Simulation summary

- monoclinic ZnSeBr [P2/m]: r2SCAN+rVV10 formation enthalpy -0.73 eV per atom
- trigonal Na2RaCoV2O8 [P-3]: r2SCAN+U formation enthalpy -2.43 eV per atom